{"formula": "PtSn", "sg": "Pnma, orthorhombic", "xc": "r2SCAN", "states at the Fermi level per eV per atom of its element (Pt 5d)": 0.16, "states at the Fermi level per eV per atom of its element (Sn 5s)": 0.072, "states at the Fermi level per eV per atom of its element (Sn 5p)": 0.17}
{"formula": "Sr2Pd4Sb3", "sg": "Cmce, orthorhombic", "xc": "r2SCAN", "electrons per atom (filled shells, Pd 4d)": 9.5, "band centre from the Fermi level (filled shells, Pd 4d) [eV]": -3.14, "electrons per atom (filled shells, Sb 5s)": 1.7, "band centre from the Fermi level (filled shells, Sb 5s) [eV]": -9.71, "electrons per atom (filled shells, Sb 5p)": 3.7, "band centre from the Fermi level (filled shells, Sb 5p) [eV]": -3.41}
{"formula": "BaSrAg4", "sg": "Immm, orthorhombic", "xc": "r2SCAN", "absorption of a small sphere in water (400 to 700 nm) [μm²/μm³]": 33, "absorption of a small sphere in water (700 to 1350 nm) [μm²/μm³]": 8.0}
{"formula": "LiTl2SnBr5", "sg": "Cmc21, orthorhombic", "xc": "r2SCAN+rVV10", "energy above hull [meV/atom]": 18, "cohesive energy [eV/atom]": 2.99, "density [g/cm³]": 5.59, "formation energy with spin-orbit coupling [eV/atom]": -1.038}
{"formula": "CdPtSn2O6", "sg": "Cmmm, orthorhombic", "xc": "HSE06", "calculated band gap [eV]": 0.18}
{"formula": "Ra2YMoO6", "sg": "Immm, orthorhombic", "xc": "HSE06", "calculated band gap [eV]": 1.03}
{"formula": "NbVFe4", "sg": "F-43m, cubic", "xc": "r2SCAN", "permittivity at 633 nm (ε1)": -3.2, "permittivity at 633 nm (ε2)": 27}
{"formula": "Li2YInS4", "sg": "P2/m, monoclinic", "xc": "r2SCAN shifted to the HSE06 gap", "calculated onset above band gap [eV]": 0.38, "onset of direct absorption at 10 per μm [eV]": 3.56, "direct absorption at 589 nm [per μm]": 0.00, "efficiency of an ideal solar cell 0.5 μm thick by direct absorption [%]": 7.9}